DFT-r2SCAN predicts that FeCo4Ge [Cmme] has a bulk modulus B0 of 185 GPa. DFT-r2SCAN gives KNiCu5AlAs2 [R3m] a bulk modulus B0 of 75 GPa. r2SCAN+rVV10 predicts that Sc2TeI4 [Im-3m] has a bulk modulus B0 of 20 GPa. DFT-r2SCAN gives LiBe2AlTe4 [Pc] a bulk modulus B0 of 44 GPa. DFT-r2SCAN gives V13S16 [P-1] a bulk modulus B0 of 87 GPa. DFT-PBEsol predicts that LiCu3SiTe4 [P-43m] has a bulk modulus B0 of 58 GPa. r2SCAN+rVV10 predicts that sodium tetrasilicate [P-1] has a bulk modulus B0 of 34 GPa. r2SCAN+rVV10 predicts that RbSrCl3 [R-3] has a bulk modulus B0 of 18 GPa. DFT-PBEsol predicts that CsSc9Se12 [P31m] has a bulk modulus B0 of 33 GPa. DFT-r2SCAN gives K5Mn2O8(O2)2 [P-1] a bulk modulus B0 of 26 GPa. r2SCAN+rVV10 gives ZnIn2SnSb4 [I-42m] a bulk modulus B0 of 48 GPa. r2SCAN+U gives BaNiP2O7 [P-1] a bulk modulus B0 of 63 GPa. DFT-r2SCAN gives Zr4V4Ge3Si [Pm] a bulk modulus B0 of 139 GPa. r2SCAN+U+rVV10 predicts that Mn7(As3O6)2(OH)8 [R-3] has a bulk modulus B0 of 25 GPa. r2SCAN+rVV10 predicts that Zr2CCl [R-3m] has a bulk modulus B0 of 112 GPa. r2SCAN+rVV10 gives Cd(SH)Br [P6_3mc] a bulk modulus B0 of 26 GPa. DFT-r2SCAN gives Ag2MgSn3Se4S4 [C2/m] a bulk modulus B0 of 59 GPa. r2SCAN+rVV10 predicts that NiSc7I12 [R-3] has a bulk modulus B0 of 25 GPa. DFT-r2SCAN predicts that RbAgZrSeS2 [Cmcm] has a bulk modulus B0 of 36 GPa. r2SCAN+rVV10 gives Cu2ReCl6 [R-3] a bulk modulus B0 of 24 GPa. r2SCAN+U gives cobaltic oxide [Pbcn] a bulk modulus B0 of 280 GPa. DFT-r2SCAN predicts that YZr3N4 [P6_3/mmc] has a bulk modulus B0 of 237 GPa. DFT-r2SCAN gives ScNi3 [P4_12_12] a bulk modulus B0 of 163 GPa. r2SCAN+rVV10 gives Sr13Pd2 [P-1] a bulk modulus B0 of 14 GPa.